We ran scalar-relativistic MP2 on a system of two uncharged Ru atoms in free space (classical trajectories on the repulsive branch of the lowest potential curve found, at the stated c.m. energy) (remark: not checked against measurements; less sure, as one determinant describes the pair poorly; far from CCSD(T), as second order isn't enough) and found that its momentum-transfer cross section (at 100 eV) is 4.40 Å², its momentum-transfer cross section (at 300 eV) is 3.00 Å², its momentum-transfer cross section (at 1000 eV) is 1.79 Å² and its momentum-transfer cross section (at 3000 eV) is 0.969 Å².
When an isolated pair of neutral Fe and Ga atoms (lowest electronic state found, classical scattering by the repulsive part of the potential, by centre-of-mass energy) is calculated with scalar-relativistic CCSD(T) (remark: not checked against measurements; a point of its curve is missing; less sure, as one determinant describes the pair poorly), the momentum-transfer cross section (at 100 eV) is 3.57 Å² and the momentum-transfer cross section (at 300 eV) is 2.20 Å².
We ran scalar-relativistic r2SCAN on an isolated pair of neutral Mo and Tl atoms (lowest electronic state found, classical scattering by the repulsive part of the potential, by centre-of-mass energy) (remark: not checked against measurements) and found that its momentum-transfer cross section (at 100 eV) is 5.67 Å², its momentum-transfer cross section (at 300 eV) is 3.60 Å², its momentum-transfer cross section (at 1000 eV) is 2.07 Å² and its momentum-transfer cross section (at 3000 eV) is 1.16 Å².
When an isolated neutral Ga–Pt atom pair (classical trajectories on the repulsive branch of the lowest potential curve found, at the stated c.m. energy) is calculated with scalar-relativistic ωB97M-V (remark: not checked against measurements), the momentum-transfer cross section (at 100 eV) is 4.61 Å², the momentum-transfer cross section (at 300 eV) is 3.00 Å², the momentum-transfer cross section (at 1000 eV) is 1.70 Å² and the momentum-transfer cross section (at 3000 eV) is 0.953 Å².
We ran scalar-relativistic LDA on an isolated pair of neutral H and S atoms (lowest electronic state found, classical scattering by the repulsive part of the potential, by centre-of-mass energy) (remark: not checked against measurements) and found that its momentum-transfer cross section (at 100 eV) is 0.732 Å², its momentum-transfer cross section (at 300 eV) is 0.284 Å², its momentum-transfer cross section (at 1000 eV) is 0.0785 Å² and its momentum-transfer cross section (at 3000 eV) is 0.0201 Å².
We ran scalar-relativistic MP2 on an isolated neutral Y–I atom pair (classical trajectories on the repulsive branch of the lowest potential curve found, at the stated c.m. energy) (remark: not checked against measurements; less sure, as one determinant describes the pair poorly) and found that its momentum-transfer cross section (at 100 eV) is 5.89 Å², its momentum-transfer cross section (at 300 eV) is 3.57 Å², its momentum-transfer cross section (at 1000 eV) is 1.90 Å² and its momentum-transfer cross section (at 3000 eV) is 1.01 Å².
When an isolated neutral Li–Ar atom pair (classical trajectories on the repulsive branch of the lowest potential curve found, at the stated c.m. energy) is calculated with scalar-relativistic ωB97M-V (remark: not checked against measurements), the momentum-transfer cross section (at 100 eV) is 1.68 Å², the momentum-transfer cross section (at 300 eV) is 0.737 Å², the momentum-transfer cross section (at 1000 eV) is 0.273 Å² and the momentum-transfer cross section (at 3000 eV) is 0.0870 Å².
When an isolated pair of neutral B and I atoms (lowest electronic state found, classical scattering by the repulsive part of the potential, by centre-of-mass energy) is calculated with scalar-relativistic PBE0 (remark: not checked against measurements), the momentum-transfer cross section (at 100 eV) is 2.95 Å², the momentum-transfer cross section (at 300 eV) is 1.59 Å², the momentum-transfer cross section (at 1000 eV) is 0.724 Å² and the momentum-transfer cross section (at 3000 eV) is 0.302 Å².
We ran scalar-relativistic MP2 on an isolated neutral O–Pd atom pair (classical trajectories on the repulsive branch of the lowest potential curve found, at the stated c.m. energy) (remark: not checked against measurements) and found that its momentum-transfer cross section (at 100 eV) is 2.62 Å², its momentum-transfer cross section (at 300 eV) is 1.59 Å² and its momentum-transfer cross section (at 1000 eV) is 0.827 Å².
We ran scalar-relativistic LDA on an isolated neutral Rb–Sr atom pair (classical trajectories on the repulsive branch of the lowest potential curve found, at the stated c.m. energy) (remark: not checked against measurements) and found that its momentum-transfer cross section (at 100 eV) is 5.25 Å², its momentum-transfer cross section (at 300 eV) is 3.08 Å², its momentum-transfer cross section (at 1000 eV) is 1.56 Å² and its momentum-transfer cross section (at 3000 eV) is 0.820 Å².
We ran scalar-relativistic PBE0 on an isolated neutral Zr–I atom pair (classical trajectories on the repulsive branch of the lowest potential curve found, at the stated c.m. energy) (remark: not checked against measurements) and found that its momentum-transfer cross section (at 100 eV) is 5.78 Å², its momentum-transfer cross section (at 300 eV) is 3.55 Å², its momentum-transfer cross section (at 1000 eV) is 1.91 Å² and its momentum-transfer cross section (at 3000 eV) is 1.02 Å².
We ran scalar-relativistic PBE0 on an isolated neutral Cs–Bi atom pair (classical trajectories on the repulsive branch of the lowest potential curve found, at the stated c.m. energy) (remark: not checked against measurements) and found that its momentum-transfer cross section (at 100 eV) is 6.69 Å², its momentum-transfer cross section (at 300 eV) is 4.23 Å², its momentum-transfer cross section (at 1000 eV) is 2.42 Å² and its momentum-transfer cross section (at 3000 eV) is 1.34 Å².
We ran scalar-relativistic CCSD(T) on an isolated pair of neutral Br and Rh atoms (lowest electronic state found, classical scattering by the repulsive part of the potential, by centre-of-mass energy) (remark: not checked against measurements) and found that its momentum-transfer cross section (at 100 eV) is 4.50 Å², its momentum-transfer cross section (at 300 eV) is 2.95 Å², its momentum-transfer cross section (at 1000 eV) is 1.63 Å² and its momentum-transfer cross section (at 3000 eV) is 0.851 Å².
We ran scalar-relativistic MP2 on an isolated neutral Ar–Cd atom pair (classical trajectories on the repulsive branch of the lowest potential curve found, at the stated c.m. energy) (remark: not checked against measurements) and found that its momentum-transfer cross section (at 100 eV) is 4.24 Å², its momentum-transfer cross section (at 300 eV) is 2.52 Å² and its momentum-transfer cross section (at 1000 eV) is 1.34 Å².
We ran scalar-relativistic Hartree-Fock on an isolated pair of neutral Ar and Sn atoms (lowest electronic state found, classical scattering by the repulsive part of the potential, by centre-of-mass energy) (remark: not checked against measurements) and found that its momentum-transfer cross section (at 100 eV) is 4.66 Å², its momentum-transfer cross section (at 300 eV) is 2.69 Å², its momentum-transfer cross section (at 1000 eV) is 1.39 Å² and its momentum-transfer cross section (at 3000 eV) is 0.676 Å².
When an isolated neutral N–Xe atom pair (classical trajectories on the repulsive branch of the lowest potential curve found, at the stated c.m. energy) is calculated with scalar-relativistic Hartree-Fock (remark: not checked against measurements), the momentum-transfer cross section (at 100 eV) is 3.27 Å², the momentum-transfer cross section (at 300 eV) is 1.87 Å², the momentum-transfer cross section (at 1000 eV) is 0.880 Å² and the momentum-transfer cross section (at 3000 eV) is 0.390 Å².
We ran scalar-relativistic ωB97M-V on an isolated pair of neutral Tc and Pb atoms (lowest electronic state found, classical scattering by the repulsive part of the potential, by centre-of-mass energy) (remark: not checked against measurements) and found that its momentum-transfer cross section (at 100 eV) is 5.72 Å², its momentum-transfer cross section (at 300 eV) is 3.67 Å², its momentum-transfer cross section (at 1000 eV) is 2.11 Å² and its momentum-transfer cross section (at 3000 eV) is 1.18 Å².
When an isolated neutral Te–Os atom pair (classical trajectories on the repulsive branch of the lowest potential curve found, at the stated c.m. energy) is calculated with scalar-relativistic CCSD(T) (remark: not checked against measurements), the momentum-transfer cross section (at 100 eV) is 5.70 Å² and the momentum-transfer cross section (at 300 eV) is 3.76 Å².
We ran scalar-relativistic CCSD(T) on an isolated neutral Si–Ca atom pair (classical trajectories on the repulsive branch of the lowest potential curve found, at the stated c.m. energy) (remark: not checked against measurements) and found that its momentum-transfer cross section (at 100 eV) is 3.36 Å², its momentum-transfer cross section (at 300 eV) is 1.85 Å², its momentum-transfer cross section (at 1000 eV) is 0.791 Å² and its momentum-transfer cross section (at 3000 eV) is 0.344 Å².
We ran scalar-relativistic CCSD(T) on an isolated pair of neutral C and F atoms (lowest electronic state found, classical scattering by the repulsive part of the potential, by centre-of-mass energy) (remark: not checked against measurements) and found that its momentum-transfer cross section (at 100 eV) is 1.17 Å², its momentum-transfer cross section (at 300 eV) is 0.661 Å², its momentum-transfer cross section (at 1000 eV) is 0.258 Å² and its momentum-transfer cross section (at 3000 eV) is 0.0853 Å².
We ran scalar-relativistic CCSD(T) on an isolated neutral Na–Mg atom pair (classical trajectories on the repulsive branch of the lowest potential curve found, at the stated c.m. energy) (remark: not checked against measurements) and found that its momentum-transfer cross section (at 100 eV) is 2.31 Å², its momentum-transfer cross section (at 300 eV) is 1.26 Å², its momentum-transfer cross section (at 1000 eV) is 0.499 Å² and its momentum-transfer cross section (at 3000 eV) is 0.199 Å².
When an isolated pair of neutral B and W atoms (lowest electronic state found, classical scattering by the repulsive part of the potential, by centre-of-mass energy) is calculated with scalar-relativistic r2SCAN (remark: not checked against measurements), the momentum-transfer cross section (at 100 eV) is 2.50 Å², the momentum-transfer cross section (at 300 eV) is 1.47 Å², the momentum-transfer cross section (at 1000 eV) is 0.710 Å² and the momentum-transfer cross section (at 3000 eV) is 0.324 Å².
When an isolated neutral Br–Sb atom pair (classical trajectories on the repulsive branch of the lowest potential curve found, at the stated c.m. energy) is calculated with scalar-relativistic LDA (remark: not checked against measurements), the momentum-transfer cross section (at 100 eV) is 5.04 Å², the momentum-transfer cross section (at 300 eV) is 3.16 Å², the momentum-transfer cross section (at 1000 eV) is 1.76 Å² and the momentum-transfer cross section (at 3000 eV) is 0.920 Å².
We ran scalar-relativistic LDA on an isolated neutral Ru–Lu atom pair (classical trajectories on the repulsive branch of the lowest potential curve found, at the stated c.m. energy) (remark: not checked against measurements) and found that its momentum-transfer cross section (at 100 eV) is 4.52 Å², its momentum-transfer cross section (at 300 eV) is 3.10 Å², its momentum-transfer cross section (at 1000 eV) is 1.87 Å² and its momentum-transfer cross section (at 3000 eV) is 1.06 Å².